[r²SCAN with spin–orbit coupling] Ag₂GeHgO₄ (Fmm2, No. 42), hole-type charge carriers (remark: The undoped crystal's own electrons and holes change the coefficient by 10 μV/K or more up to 10²¹ per cm³ at 300 K, up to 10²¹ at 600 K and up to 10²¹ at 900 K, and the second set's often at heavier doping and lower temperature too. Those values, of which some even have their sign reversed, hang on the overlap, and on giving electrons and holes the same relaxation time. r2SCAN can close a real gap. HSE06 gives these bands a gap of 0.81 eV): S (900 K, doping 1e+18 cm⁻³) = -64 uV/K, S (900 K, doping 1e+19 cm⁻³) = -63 uV/K, S (900 K, doping 1e+20 cm⁻³) = -58 uV/K, S (900 K, doping 1e+21 cm⁻³) = 9 uV/K
[HSE06 with spin–orbit coupling] AlCa₂GaO₅ (Ima2, No. 46), n-type carriers: S (900 K, doping 1e+18 cm⁻³) = -534 uV/K, S (900 K, doping 1e+19 cm⁻³) = -338 uV/K, S (900 K, doping 1e+20 cm⁻³) = -156 uV/K
[r²SCAN with spin–orbit coupling] LiBr·H2O (Cmcm), holes: S (900 K, doping 1e+18 cm⁻³) = 848 uV/K, S (900 K, doping 1e+19 cm⁻³) = 650 uV/K, S (900 K, doping 1e+20 cm⁻³) = 452 uV/K, S (900 K, doping 1e+21 cm⁻³) = 256 uV/K
[HSE06 with spin–orbit coupling] FNSi₂Sr₆ (Fm3̄m, No. 225), n-type carriers: S (900 K, doping 1e+18 cm⁻³) = 8 uV/K, S (900 K, doping 1e+19 cm⁻³) = -233 uV/K, S (900 K, doping 1e+20 cm⁻³) = -146 uV/K
[HSE06 with spin–orbit coupling] Al₃N₅Sr₃ (P1̄, No. 2), n-type carriers: S (900 K, doping 1e+18 cm⁻³) = -502 uV/K, S (900 K, doping 1e+19 cm⁻³) = -306 uV/K, S (900 K, doping 1e+20 cm⁻³) = -136 uV/K
[r²SCAN with spin–orbit coupling] Hg₂O₄S (P2/c, No. 13), n-type carriers: S (900 K, doping 1e+18 cm⁻³) = -535 uV/K, S (900 K, doping 1e+19 cm⁻³) = -338 uV/K, S (900 K, doping 1e+20 cm⁻³) = -157 uV/K
[HSE06 with spin–orbit coupling] cubic Ca₂Sn, n-type carriers: S (900 K, doping 1e+18 cm⁻³) = -486 uV/K, S (900 K, doping 1e+19 cm⁻³) = -418 uV/K, S (900 K, doping 1e+20 cm⁻³) = -232 uV/K, S (900 K, doping 1e+21 cm⁻³) = -87 uV/K
[r²SCAN with spin–orbit coupling] BaCu₂P₄ (Fddd, No. 70), hole-type charge carriers (remark: The undoped crystal's own electrons and holes change the coefficient by 10 μV/K or more up to 10²¹ per cm³ at 300 K, up to 10²¹ at 600 K and up to 10²¹ at 900 K, and the second set's often at heavier doping and lower temperature too. Those values, of which some even have their sign reversed, hang on the overlap, and on giving electrons and holes the same relaxation time. r2SCAN can close a real gap. HSE06 gives these bands no gap): S (900 K, doping 1e+18 cm⁻³) = 1 uV/K, S (900 K, doping 1e+19 cm⁻³) = 2 uV/K, S (900 K, doping 1e+20 cm⁻³) = 6 uV/K, S (900 K, doping 1e+21 cm⁻³) = 32 uV/K